Computed values

* NaInS2 in P-3m1: LDA me* 0.17 m0
* ordered Mg₀.₇₅Hg₀.₂₅S₀.₅Se₀.₅ in Pmm2: PBEsol me* 0.19 m0
* BeCdGe₂P₄ in I-4: PBEsol (remark: doubtful) me* 0.25 m0
* Rb₂ZrCl₂I₄ in C2/m: r2SCAN (remark: doubtful) me* 1.62 m0
* K₂LaYTe₄ in P2/m: PBEsol (remark: doubtful) me* 0.49 m0
* Cs₃Au₂Cl in Immm: PBEsol me* 0.52 m0
* ordered BaMg₁.₅Cd₀.₅Sb₂ in C222: TASK me* 0.32 m0
* ordered AgGa₀.₅Al₀.₅S₂ in I-4: r2SCAN me* 0.22 m0
* HgGaAlS3Se in P1: PBEsol me* 0.19 m0
* K2ThSnS4 in P2/m: r2SCAN+D3(BJ)-ATM me* 0.93 m0
* MgCdZnS₃ in Cm: PBEsol me* 0.19 m0
* ZnH2CdO2Cl2 in P3m1: r2SCAN me* 0.34 m0
* ordered Hg₀.₂₅Zn₀.₇₅Se₀.₇₅Te₀.₂₅ in P3m1: r2SCAN me* 0.08 m0
* Mg2Au4Se3S5 in P1: WC me* 0.72 m0
* ordered Ba₀.₅Sr₀.₅Cl₂ in P4/nmm, 2 + 2 superlattice: PBEsol me* 0.44 m0
* K3RbAg2Bi2 in Pm: r2SCAN me* 0.20 m0
* AuNbF₆ in Fm-3m: r2SCAN me* 0.85 m0
* Cs2TaNbO6 in Imm2: HSE06 me* 0.95 m0
* AlGa₃GeAs₂Se in Cm: LDA me* 0.04 m0
* Ga₄Al₂As₅P in Cm: optPBE-vdW me* 0.06 m0
* SnGe8Si3 in Pmm2: HSE06 me* 0.27 m0
* K3Ag3BiP in R3m: PBEsol (remark: doubtful) me* 0.25 m0
* NaTlS in P3m1: SCAN+rVV10 me* 0.43 m0
* YSi₂TaO₈ in I-4m2: HSE06 me* 1.94 m0
* MgPb4S5 in R3m: r2SCAN me* 0.97 m0
* Rb₂SnZn₂Te₄ in C2/m: PBEsol (remark: doubtful) me* 0.40 m0
* ordered MgS₀.₂Se₀.₈ in R3m: TASK me* 0.27 m0
* Sn₃S₂Se₄ in Cm: vdW-DF-C09 (remark: doubtful) me* 0.35 m0
* Sn₂PtS₃Se₃ in Cm: optB88-vdW me* 0.75 m0
* GaNbO₄ in P2/c: r2SCAN me* 1.08 m0
* MgCu₂SiS₂Te₂ in C2: r2SCAN+D3(BJ) me* 0.22 m0
* ordered Ba₀.₅Sr₀.₅MoO₄ in Pm: PBEsol (remark: doubtful) me* 5.21 m0